Computed values

According to HSEsol, CdZnNi2Mg4Ba2 (P4mm) (remark: doubtful) has a D(E) averaged from about 0.4 eV below to about 0.4 eV above EF of 0.514 states/eV per atom.
According to vdW-DF3-opt1, ZrTeSe (P1) has a D(E) averaged from about 0.4 eV below to about 0.4 eV above EF of 0.339 states/eV per atom.
At the PBEsol level, Cu10Ag4PtNi (Pm) shows a D(E) averaged from about 0.4 eV below to about 0.4 eV above EF of 0.398 states/eV per atom.
According to MN12-L, Rh6CoNiAl8 (I4/mmm) (+3% biaxial strain in the (001) plane) has a D(E) averaged from about 0.4 eV below to about 0.4 eV above EF of 0.356 states/eV per atom.
At the r2SCAN+rVV10 level, W2Rh2CoAl5 (P-1) (C2/m order) shows a D(E) averaged from about 0.4 eV below to about 0.4 eV above EF of 0.414 states/eV per atom.
According to PBEsol, MnV3Zn2O8 (R-3m) (+1.5% biaxial strain in the (0001) plane) has a D(E) averaged from about 0.4 eV below to about 0.4 eV above EF of 0.627 states/eV per atom, a spin polarization around the Fermi energy of 74.12 %, a maximum local spin moment of 3.832 Bohr magnetons, a strain energy of 3.743 meV atom⁻¹ and an average in-plane normal stress (+ tensile, − compressive) of 3.792 GPa.
At the LDA level, Ta4Te7S (Pm) (+4.5% biaxial strain in the (001) plane) shows a D(E) averaged from about 0.4 eV below to about 0.4 eV above EF of 0.588 states/eV per atom.
According to LDA, 4Hb-tantalum disulphide (-3% uniaxial strain along [1-100]) has a D(E) averaged from about 0.4 eV below to about 0.4 eV above EF of 0.510 states/eV per atom.
According to r2SCAN, GaPdNb6 (R-3) has a D(E) averaged from about 0.4 eV below to about 0.4 eV above EF of 1.173 states/eV per atom.
According to PBEsol, PtMnSrAs2 (F222) has a D(E) averaged from about 0.4 eV below to about 0.4 eV above EF of 0.577 states/eV per atom and a maximum local spin moment of 3.145 Bohr magnetons.
At the LDA level, Al2Mn3B2 (Cmmm) (no spin) shows a D(E) averaged from about 0.4 eV below to about 0.4 eV above EF of 0.888 states/eV per atom.
According to r2SCAN, RhW (Amm2) (on the lattice of CrRh) has a D(E) averaged from about 0.4 eV below to about 0.4 eV above EF of 0.716 states/eV per atom.
At the HSE06 level, Sn3PdP4 (Pc) shows a D(E) averaged from about 0.4 eV below to about 0.4 eV above EF of 0.182 states/eV per atom.
At the MS-PBEl level, MoW3N4 (Fmm2) shows a D(E) averaged from about 0.4 eV below to about 0.4 eV above EF of 0.510 states/eV per atom.
At the vdW-DF-C09 level, CdHgSe2 (P4/mmm) shows a D(E) averaged from about 0.4 eV below to about 0.4 eV above EF of 0.303 states/eV per atom.
At the HSE06 level, GaMn6ZrSi5 (P-6m2) shows a D(E) averaged from about 0.4 eV below to about 0.4 eV above EF of 0.314 states/eV per atom, a spin polarization around the Fermi energy of -14.63 % and a maximum local spin moment of 3.834 Bohr magnetons.
According to HSE06, W2La8Te4SeS (C2/m) has a D(E) averaged from about 0.4 eV below to about 0.4 eV above EF of 0.484 states/eV per atom.
According to PBEsol, SnHg5S3TeSe2 (Cm) has a D(E) averaged from about 0.4 eV below to about 0.4 eV above EF of 0.218 states/eV per atom.
According to r2SCAN, Pt10Mg2As3P (C2) has a D(E) averaged from about 0.4 eV below to about 0.4 eV above EF of 0.442 states/eV per atom.
At the WC level, GaMoZr4 (P4/mcc) shows a D(E) averaged from about 0.4 eV below to about 0.4 eV above EF of 1.087 states/eV per atom.
At the rMS-RPBEl level, ULi2O3 (C2/m) (remark: doubtful) shows a D(E) averaged from about 0.4 eV below to about 0.4 eV above EF of 0.509 states/eV per atom and a spin polarization around the Fermi energy of 99.69 %.
According to PBEsol+SOC, Cu4P6N12O (I-43m) has a D(E) averaged from about 0.4 eV below to about 0.4 eV above EF of 0.520 states/eV per atom, a maximum local spin moment of 0.500 Bohr magnetons and a maximum absolute site-resolved orbital moment m_orb of 0.076 Bohr magnetons.
According to LDA, AuAgNi2Se8 (C2/m) has a D(E) averaged from about 0.4 eV below to about 0.4 eV above EF of 0.475 states/eV per atom.
According to v2-sregTM, Pt3Mn (P4/mmm) has a D(E) averaged from about 0.4 eV below to about 0.4 eV above EF of 0.858 states/eV per atom and a maximum local spin moment of 3.447 Bohr magnetons. Experiment gives Pt3Mn (Pm-3m) an ordered moment of 3.72 μB (for Mn, Mn site, incompletely ordered alloy, polarized neutron diffraction).
According to MS-B86bl, In4Au3ZnMg2Sr2 (Cm) has a D(E) averaged from about 0.4 eV below to about 0.4 eV above EF of 0.362 states/eV per atom.
At the BEEF-vdW level, NbHf7C2N2 (Pmm2) shows a D(E) averaged from about 0.4 eV below to about 0.4 eV above EF of 0.479 states/eV per atom.
At the HSEsol level, Si6C5Sn (P3m1) shows a D(E) averaged from about 0.4 eV below to about 0.4 eV above EF of 0.177 states/eV per atom.
According to LDA, RuCoFeGe (P3m1) (P3m1 order with 33% unlike pairs) has a D(E) averaged from about 0.4 eV below to about 0.4 eV above EF of 1.065 states/eV per atom, a spin polarization around the Fermi energy of -36.68 % and a maximum local spin moment of 2.732 Bohr magnetons.
According to vdW-DF-C09, Nb12InAl3 (Pmmm) (+0.75% uniaxial strain along [010]) (remark: doubtful: the average over energy may be far from the value at the Fermi level itself, and can even change the other way) has a D(E) averaged from about 0.4 eV below to about 0.4 eV above EF of 1.203 states/eV per atom.
According to HSEsol, Ta4TiHf3Si4 (Amm2) has a D(E) averaged from about 0.4 eV below to about 0.4 eV above EF of 0.360 states/eV per atom.
At the LDA level, MnCuSrGe2 (C2) (remark: not the ground state) shows a D(E) averaged from about 0.4 eV below to about 0.4 eV above EF of 0.600 states/eV per atom, a spin polarization around the Fermi energy of -13.07 % and a maximum local spin moment of 2.834 Bohr magnetons.
According to r2SCAN+D3(BJ), Al4ScB3N8 (P3m1) has a D(E) averaged from about 0.4 eV below to about 0.4 eV above EF of 0.241 states/eV per atom.